Calculated properties

[PBEsol+DMFT] PtRu (P4/mmm, No. 123), [100], [001] shear strain component = +3.6%: maximum dynamically screened moment of a d shell in the paramagnetic state = 0.247 Bohr magnetons, highest instantaneous on-site magnetic moment of the d electrons = 1.618 Bohr magnetons, effective mass enhancement = 1.202
[PBEsol+DMFT] Co2Pt8ZnCd (I4/mmm), at 15 GPa: maximum dynamically screened moment of a d shell in the paramagnetic state = 1.463 Bohr magnetons, highest instantaneous on-site magnetic moment of the d electrons = 1.879 Bohr magnetons, effective mass enhancement = 2.536
[PBEsol+DMFT] NiCu2SiO4 (P2/m, No. 10), uniaxial [001] strain of +1.6%: maximum dynamically screened moment of a d shell in the paramagnetic state = 1.869 Bohr magnetons, highest instantaneous on-site magnetic moment of the d electrons = 1.906 Bohr magnetons
[PBEsol+DMFT] Mn3Te4 (R-3m): maximum dynamically screened moment of a d shell in the paramagnetic state = 4.087 Bohr magnetons, highest instantaneous on-site magnetic moment of the d electrons = 4.161 Bohr magnetons
[PBEsol+DMFT] Co3IrNb2 (R-3m, No. 166): maximum dynamically screened moment of a d shell in the paramagnetic state = 0.330 Bohr magnetons, highest instantaneous on-site magnetic moment of the d electrons = 1.750 Bohr magnetons, effective mass enhancement = 1.391
[PBEsol+DMFT] V3Si (Pm-3m, No. 221): maximum dynamically screened moment of a d shell in the paramagnetic state = 0.324 Bohr magnetons, highest instantaneous on-site magnetic moment of the d electrons = 1.850 Bohr magnetons, effective mass enhancement = 1.381
[PBEsol+DMFT] InTi3 (I4/mmm, No. 139): maximum dynamically screened moment of a d shell in the paramagnetic state = 0.221 Bohr magnetons, highest instantaneous on-site magnetic moment of the d electrons = 1.684 Bohr magnetons, effective mass enhancement = 1.259
[PBEsol+DMFT] O3-MoLiO2: maximum dynamically screened moment of a d shell in the paramagnetic state = 0.136 Bohr magnetons, highest instantaneous on-site magnetic moment of the d electrons = 1.622 Bohr magnetons, effective mass enhancement = 1.162
[PBEsol+DMFT] SnCrO2 (P6_3/mmc, No. 194), ε_biax = -0.75% in the (11-20) plane: maximum dynamically screened moment of a d shell in the paramagnetic state = 2.937 Bohr magnetons, highest instantaneous on-site magnetic moment of the d electrons = 3.074 Bohr magnetons
[PBEsol+DMFT] RuCuGa2 (Fm-3m): maximum dynamically screened moment of a d shell in the paramagnetic state = 0.133 Bohr magnetons, highest instantaneous on-site magnetic moment of the d electrons = 1.433 Bohr magnetons, effective mass enhancement = 1.127
[PBEsol+DMFT] NiRh (P4/mmm, No. 123): maximum dynamically screened moment of a d shell in the paramagnetic state = 0.197 Bohr magnetons, highest instantaneous on-site magnetic moment of the d electrons = 1.267 Bohr magnetons, effective mass enhancement = 1.495
[PBEsol+DMFT] RhMnSrAs2 (F222, No. 22): maximum dynamically screened moment of a d shell in the paramagnetic state = 2.123 Bohr magnetons, highest instantaneous on-site magnetic moment of the d electrons = 2.780 Bohr magnetons
[PBEsol+DMFT] Ni2PdRu (P4/mmm, No. 123): maximum dynamically screened moment of a d shell in the paramagnetic state = 0.589 Bohr magnetons, highest instantaneous on-site magnetic moment of the d electrons = 1.649 Bohr magnetons, effective mass enhancement = 1.676
[PBEsol+DMFT] NbTaHfC3 (Imm2, No. 44), uniaxial [100] strain of -1.5%: maximum dynamically screened moment of a d shell in the paramagnetic state = 0.095 Bohr magnetons, highest instantaneous on-site magnetic moment of the d electrons = 1.652 Bohr magnetons, effective mass enhancement = 1.026
[PBEsol+DMFT] MnAu3S4 (I-42m): maximum dynamically screened moment of a d shell in the paramagnetic state = 2.406 Bohr magnetons, highest instantaneous on-site magnetic moment of the d electrons = 2.944 Bohr magnetons
[PBEsol+DMFT] GaTiSi (Cmcm, No. 63), ε_biax = +2.4% in the (001) plane: maximum dynamically screened moment of a d shell in the paramagnetic state = 0.138 Bohr magnetons, highest instantaneous on-site magnetic moment of the d electrons = 1.638 Bohr magnetons, effective mass enhancement = 1.132
[PBEsol+DMFT] Pt8Co (I4/mmm, No. 139): maximum dynamically screened moment of a d shell in the paramagnetic state = 1.808 Bohr magnetons, highest instantaneous on-site magnetic moment of the d electrons = 2.013 Bohr magnetons
[PBEsol+DMFT] V8W3Mn (P-4m2, No. 115): maximum dynamically screened moment of a d shell in the paramagnetic state = 2.309 Bohr magnetons, highest instantaneous on-site magnetic moment of the d electrons = 2.975 Bohr magnetons
[PBEsol+DMFT] PtCo2 (P-3m1, No. 164): maximum dynamically screened moment of a d shell in the paramagnetic state = 1.077 Bohr magnetons, highest instantaneous on-site magnetic moment of the d electrons = 1.725 Bohr magnetons, effective mass enhancement = 2.598
[PBEsol+DMFT] PdTeSe (Pmn21): maximum dynamically screened moment of a d shell in the paramagnetic state = 0.046 Bohr magnetons, highest instantaneous on-site magnetic moment of the d electrons = 0.831 Bohr magnetons, effective mass enhancement = 1.054
[PBEsol+DMFT] B20 CoSi: maximum dynamically screened moment of a d shell in the paramagnetic state = 0.056 Bohr magnetons, highest instantaneous on-site magnetic moment of the d electrons = 1.315 Bohr magnetons, effective mass enhancement = 1.273
[PBEsol+DMFT] W3MoS3Se5 (P3m1), -2% biaxial strain in the (0001) plane: maximum dynamically screened moment of a d shell in the paramagnetic state = 0.000 Bohr magnetons, highest instantaneous on-site magnetic moment of the d electrons = 1.743 Bohr magnetons
[PBEsol+DMFT] CuLaBaO4 (I4mm, No. 107), ε_biax = +1% in the (001) plane: maximum dynamically screened moment of a d shell in the paramagnetic state = 0.166 Bohr magnetons, highest instantaneous on-site magnetic moment of the d electrons = 0.939 Bohr magnetons, effective mass enhancement = 1.373
[PBEsol+DMFT] VSiGe (P3_212, No. 153): maximum dynamically screened moment of a d shell in the paramagnetic state = 0.265 Bohr magnetons, highest instantaneous on-site magnetic moment of the d electrons = 1.864 Bohr magnetons, effective mass enhancement = 1.253